1. monoclinic Ru2Ag3LiO6 (C2/m), (010)-oriented surface, d_slab = 13.3 Å: BEEF-vdW largest single-site spin moment (m_max) 1.366 Bohr magnetons
2. triclinic CuWO4 (P-1), Hf substituting for Cu, 1 in 4: r2SCAN (remark: not the ground state) largest single-site spin moment (m_max) 0.359 Bohr magnetons